r²SCAN gives Zr4InGaC2 (space group P-6m2) a ρλ along the worst axis of 98.4 ×10⁻¹⁶ Ω m².

r²SCAN predicts that Zn4Pt (space group No. 87) has an elastic stiffness constant C16 of -4.4 GPa.

r²SCAN+U gives V12Sr16O39 (space group No. 1) a distance between the nearest vanadium and oxygen atoms of 1.78 angstrom and a distance between the nearest strontium and oxygen atoms of 2.44 angstrom.

r²SCAN predicts that Rh4Mg4Ca5 (space group No. 87) has a ρλ along the worst axis of 28.1 ×10⁻¹⁶ Ω m².